Task: estimate the r2SCAN result for a Lu$_2$Se$_4$Zn(100) slab (Fd$\bar{3}$m, No. 227) (remark: may be polar).
Answer: surface energy σ 0.68 J m-2

Task: estimate the r²SCAN+rVV10 result for the (121) surface of Zr15Ag2Hg2Sb (P42/m).
Answer: surface energy σ 2.07 J m-2

Task: estimate the r²SCAN+rVV10 result for a Ga$_2$NaPt(101) slab (Pnma, No. 62).
Answer: surface energy σ 0.86 J m-2

Task: estimate the r2SCAN result for the (010) surface of La2Ni3 (Cmcm).
Answer: surface energy σ 0.59 J m-2

Task: estimate the r2SCAN result for an AcSn$_3$(111) slab (Pm$\bar{3}$m, No. 221).
Answer: surface energy σ 0.48 J m-2

Task: estimate the r2SCAN result for the (101) surface of Mn5Ga12 (Amm2).
Answer: surface energy σ 1.02 J m-2

Task: estimate the r²SCAN+D4 result for a GeSe$_3$Th(10$\bar{1}$) slab (P2$_1$/m, No. 11) (remark: may be polar).
Answer: surface energy σ 0.20 J m-2

Task: estimate the r²SCAN+rVV10 result for an As$_3$Ga$_3$Ge$_2$TeZn(0001) slab (P$\bar{3}$m1, No. 164).
Answer: surface energy σ 0.20 J m-2